First-principles data

orthorhombic Ga₃Cu₂Sr (Cmcm) by DFT (r2SCAN) → magnitude of the Cu quadrupole coupling constant 9.75 MHz, Cu NQR frequency ν_NQR (highest line) 5.24 MHz
tetragonal Sn₂ZnLa (P4/nmm) by DFT (r2SCAN) → magnitude of the Zn quadrupole coupling constant 5.02 MHz, Zn NQR frequency ν_NQR (highest line) 1.51 MHz
Ti4InAlC2 (P-6m2) by DFT (r2SCAN) → magnitude of the Al quadrupole coupling constant 16.5 MHz, Al NQR frequency ν_NQR (highest line) 4.95 MHz, V_zz(C) 0.27 ×10²¹ V/m², electric field gradient asymmetry η at the carbon nucleus 0.00
tetragonal Co₄LaSi₄ (I4/m) by DFT (r2SCAN) → magnitude of the Co quadrupole coupling constant 52.5 MHz, Co NQR frequency ν_NQR (highest line) 10.6 MHz, V_zz(Si) 4.28 ×10²¹ V/m², electric field gradient asymmetry η at the silicon nucleus 0.89
MnCrS4 (C2/m) by r2SCAN+rVV10 → magnitude of the Cr quadrupole coupling constant 0.852 MHz, Cr NQR frequency ν_NQR (highest line) 0.488 MHz
tetragonal Ga₂Mn₆N (P4/mmm) by DFT (r2SCAN) → magnitude of the N quadrupole coupling constant 0.172 MHz, N NQR frequency ν_NQR (highest line) 0.129 MHz
MgVB4 (P6/mmm) by DFT (r2SCAN) → magnitude of the V quadrupole coupling constant 2.16 MHz, V NQR frequency ν_NQR (highest line) 0.448 MHz, V_zz(B) 0.83 ×10²¹ V/m², electric field gradient asymmetry η at the boron nucleus 0.01, magnitude of the B quadrupole coupling constant 0.814 MHz, B NQR frequency ν_NQR (highest line) 0.407 MHz
GaCrF3 (P-1) by r2SCAN+U+rVV10 → magnitude of the Cr quadrupole coupling constant 7.75 MHz, Cr NQR frequency ν_NQR (highest line) 3.95 MHz
Ba2Zn15In2 (R-3m) by DFT (r2SCAN) → magnitude of the In quadrupole coupling constant 108 MHz, In NQR frequency ν_NQR (highest line) 18.0 MHz
trigonal AlBaSiH (P3m1) by DFT (r2SCAN) → magnitude of the H quadrupole coupling constant 0.034 MHz, H NQR frequency ν_NQR (highest line) 0.026 MHz
monoclinic InGdCl₆ (C2) by r2SCAN+rVV10 → magnitude of the In quadrupole coupling constant 14.3 MHz, In NQR frequency ν_NQR (highest line) 2.35 MHz
trigonal InYPbBr₆ (P3̄1c) by r2SCAN+rVV10 → magnitude of the In quadrupole coupling constant 13.9 MHz, In NQR frequency ν_NQR (highest line) 2.31 MHz, V_zz(Br) -12.0 ×10²¹ V/m², electric field gradient asymmetry η at the bromine nucleus 0.25, magnitude of the Br quadrupole coupling constant 89.7 MHz, Br NQR frequency ν_NQR (highest line) 45.3 MHz
Sc2Cu2Al (P4/mbm) by DFT (r2SCAN) → magnitude of the Cu quadrupole coupling constant 21.5 MHz, Cu NQR frequency ν_NQR (highest line) 11.4 MHz, V_zz(Al) 2.07 ×10²¹ V/m², electric field gradient asymmetry η at the aluminum nucleus 0.00, magnitude of the Al quadrupole coupling constant 7.33 MHz, Al NQR frequency ν_NQR (highest line) 2.20 MHz
BaPtS3 (P63/mmc) by DFT (r2SCAN) → magnitude of the S quadrupole coupling constant 28.1 MHz, S NQR frequency ν_NQR (highest line) 14.1 MHz
orthorhombic Co₂Sc₂Ge (Immm) by DFT (r2SCAN) → magnitude of the Co quadrupole coupling constant 15.4 MHz, Co NQR frequency ν_NQR (highest line) 3.26 MHz, V_zz(Ge) -8.55 ×10²¹ V/m², electric field gradient asymmetry η at the germanium nucleus 0.99, magnitude of the Ge quadrupole coupling constant 40.5 MHz, Ge NQR frequency ν_NQR (highest line) 6.19 MHz
tetragonal GaRh₆V (P4/mmm) by DFT (r2SCAN) → magnitude of the Ga quadrupole coupling constant 4.05 MHz, Ga NQR frequency ν_NQR (highest line) 2.03 MHz